An O atom (in C4H13N2O3Si; bonded to H and O; accepting an H bond from O, donating an H bond to O) of the adsorbed product of the step O-SiH(NMe2)2* + O3 → O-SiH(NMe2)(NMeCH2-OOOH)* (earlier: SiH(NMe2)3 binds at O-H and loses NMe2 as HNMe2) on OH-terminated α-cristobalite SiO$_2$(101) bearing 4.9 single Si–OH groups per square nanometer (areal coverage of 0.61 per square nanometer) was studied in r²SCAN ΔSCF on r²SCAN+rVV10 geometries (remark: not checked against measurements; the product may have lower forms), where its initial-state component of the O 1s binding-energy shift with respect to O bonded to one other O in the free O$_3$ molecule equals -0.80 eV.
Within r²SCAN ΔSCF, a Cr-on-Zr substitution (Cr$_\text{Zr}$) in monoclinic zirconium(IV) oxide (P2$_1$/c) (charge +2, atom: O with 1 Cr at 1.74 Å and 3 Zr at 2.39 to 2.86 Å, 1.7 Å from the defect) (remark: such values missed their lab check; metastable, as the same atoms form a lower defect; the ground state's spin is unsure) is found to have an initial-state O 1s binding-energy shift with respect to the corresponding site in the pristine crystal of 1.78 eV.